First-principles data

crystal, space group, case, functional, volume per atom [A^3/atom]
NiCo2HfO6, "R3, No. 146", +0.8% biaxial strain in the (0001) plane, PBEsol, 10
InGa7Te2Se6, "P3m1, No. 156", +1.6% biaxial strain in the (0001) plane, rev-vdW-DF2, 28
CdI2-type HfTe2, -, -, rev-vdW-DF2, 30
Pb2ZnTe3, "Immm, No. 71", -, SevenNet-0 (machine-learned potential), 32